crystal; space group; case; functional; result; experiment
cubic Li6PtTe2; #225; -; DFT-PBE; V/N 20 Å³/atom; -
monoclinic Ba2PbBrCl5; #8; -; DFT-HSE06; calculated E_gap 4.3 eV; -
hexagonal rhenium triboride; #187; -; isotropic Eliashberg theory in PBEsol; isotropic Eliashberg T_c 0.0 K; -
Pd2OCl2; I41/amd; (110) surface; DFT-r2SCAN; surface formation energy 0.5 J/m^2; -
cubic indium monotelluride; #225; -; DFT-PBE; "density 6.47 g/cc; E_hull (compound itself excluded from the hull) 51 meV atom⁻¹; E_coh per atom 2.66 eV/atom; DOS(E_F) 0.49 per eV per atom"; InTe (I4/mcm): density = 6.29 g/cm³ (298 K)
Ta3CN; P3m1; -; DFT-r2SCAN; "density 15.03 g/cc; E_hull (compound itself excluded from the hull) 131 meV atom⁻¹; E_coh per atom 8.09 eV/atom; DOS(E_F) 0.14 per eV per atom"; -
monoclinic Bi2GaReO8; #6; -; DFT-r2SCAN; E_hull (compound itself excluded from the hull) 33 meV atom⁻¹; -
tetragonal lithium nitride hydride; #88; -; DFT-HSE06; calculated smallest valence-to-conduction band separation at the same k-point 3.39 eV; -